At the DFT-PBEsol level, O diffusion along the coincidence interface of Cu(111) with Ti(0001) (4:3 coincidence cell, rotation angle 30°, Ti strained by -0.6% and -0.6%) (remark: the same calculation in r2SCAN missed its lab check; an idealized interface; the defect probably lies lower away from the interface; a lower state lies just beyond the searched zone) shows an energy difference between interstitial O and the most stable state of O there of 0.00 eV.